DFT results

With r2SCAN+rVV10, we obtain for the (11-20) surface of MgZr2N (R3m) (9.8 Å film) a surface energy γ of 1.9 J/m².
With DFT-r2SCAN, we obtain for an In3Pd2(11-20) slab (P-3m1) (6.8 Å thin film) a surface energy γ of 0.9 J/m².
Calculations on an AgAuTiMg(1 1 0) slab (F-43m) (9.1 Å thin film) with MACE-MPA-0 (machine-learned potential) yield a surface energy γ of 1.1 J/m².
With MACE-MPA-0 (machine-learned potential), we obtain for an Y2BaS3(10-10) slab (P-3m1) (6.9 Å thin film) a surface energy γ of 1.1 J/m².
With DFT-r2SCAN, we obtain for the (101) surface of Sr6Sb3O2 (I4/mmm) (4.9 Å film) a surface energy γ of 0.6 J/m².
With DFT-HSE06, we obtain for an In2Nb5(1 0 0) slab (C2/m) (5.0 Å thin film) (remark: doubtful: it includes the strain energy of another functional's geometry) a surface energy γ of 2.1 J/m².
With DFT-HSE06, we obtain for a CoRh(1 0 1) slab (P4/mmm) (10.5 Å thin film) (remark: doubtful: it includes the strain energy of another functional's geometry) a surface energy γ of 1.8 J/m².
With HSEsol+SOC, we obtain for a PdCs2Te2(0 1 0) slab (Immm) (16.4 Å thin film) (remark: doubtful: it includes the strain energy of another functional's geometry) a surface energy γ of 0.3 J/m².
With DFT-HSE06, we obtain for a W5Ta4Ti(1 0 1) slab (P4/mmm) (9.4 Å thin film) (remark: doubtful: it includes the strain energy of another functional's geometry) a surface energy γ of 3.4 J/m².
Calculations on the (110) surface of RuFeRhGa (F-43m) (8.4 Å film) with WC (remark: doubtful: it includes the strain energy of another functional's geometry) yield a surface energy γ of 2.4 J/m².
Calculations on an Al2SrTe4(1 0 1) slab (P4/nbm) (7.7 Å thin film) with DFT-HSE06 yield a surface energy γ of 0.5 J/m².
Calculations on a BiAgSr(1 1 0) slab (F-43m) (7.5 Å thin film) with PET-MAD-S 1.6 (machine-learned potential) yield a surface energy γ of 0.6 J/m².
Calculations on the (100) surface of D023 MgAg3 (I4/mmm) (6.1 Å film) with PET-MAD-S 1.6 (machine-learned potential) yield a surface energy γ of 1.0 J/m².
Calculations on the (110) surface of TaRuAu (I4mm) (4.7 Å film) with WC (remark: doubtful: it includes the strain energy of another functional's geometry) yield a surface energy γ of 1.9 J/m².
Calculations on a Zr5Sc4(1 1 0) slab (I4/mmm) (20.2 Å thin film) with PET-OMAD-S (machine-learned potential) yield a surface energy γ of 1.1 J/m².
Calculations on a Hf2Sb(0 0 1) slab (I4/mmm) (4.7 Å thin film) with PET-OMat-S (machine-learned potential) yield a surface energy γ of 2.0 J/m².
With DFT-PBEsol, we obtain for a BiCs2F6(10-10) slab (P-3m1) (5.6 Å thin film) a surface energy γ of 0.2 J/m².
With DFT-HSE06, we obtain for a SnCoTi4(1 0 1) slab (P4/mcc) (6.0 Å thin film) (remark: doubtful: it includes the strain energy of another functional's geometry) a surface energy γ of 1.6 J/m².
Calculations on a TiSi2-type titanium digermanide(0 0 1) slab (4.4 Å thin film) with PET-OMat-S (machine-learned potential) yield a surface energy γ of 1.2 J/m².
Calculations on the (010) surface of Zr3TiVN5 (Imm2) (6.7 Å film) with DFT-r2SCAN (remark: not the ground state) yield a surface energy γ of 1.6 J/m².
Calculations on a RbCsSb2S4(1 0 0) slab (C2) (11.8 Å thin film) with DFT-r2SCAN yield a surface energy γ of 0.2 J/m².
With DFT (LDA), we obtain for a Ga2Ca3O6(1 0 1) slab (I4/mmm) (7.4 Å thin film) (remark: doubtful: it includes the strain energy of another functional's geometry) a surface energy γ of 1.0 J/m².
With SG4, we obtain for the (10-10) surface of Y3NiSn5 (P-62m) (19.9 Å film) (remark: doubtful: it includes the strain energy of another functional's geometry) a surface energy γ of 0.7 J/m².
Calculations on an Al4Ni3Ru(1 1 0) slab (P4/mmm) (4.2 Å thin film) with DFT-HSE06 (remark: doubtful: it includes the strain energy of another functional's geometry) yield a surface energy γ of 2.0 J/m².